HSE06 hybrid DFT run on HfSn2S6, isolated sheet finished: calculated lowest direct bandgap = 2.419 eV